isolated Co adatom on one Pt layer pseudomorphic with Ir(111) by transition-state theory on RPBE with r2SCAN+rVV10's prefactor (remark: not checked against measurements; the added element's arrangement is assumed) => site-to-site jump frequency per path along the easiest direction at 25 °C 1e+10 s⁻¹, site-to-site jump frequency per path along the easiest direction at 100 °C 2.6e+10 s⁻¹